DFT results

Compound  Symmetry  System  Method  Remark  Surface energy γ [J/m²]
(110) HfV2O6 surface  C2/m  12.9 Å thick film  GGA-PBEsol  -  0.87
(10-10) TaNiSi surface  P-62m  10.6 Å thick film  HSE  doubtful: it includes the strain energy of another functional's geometry  2.96